HfTiSi₂O₈ in #119
functional: DFT (PBEsol)
volume: 10 Å³/atom

strontium rhenium silicide (Sr₅Re₅Si₆) in #8
functional: DFT (PBEsol)
density of states within about 0.4 eV of the Fermi level: 0.623 states/eV per atom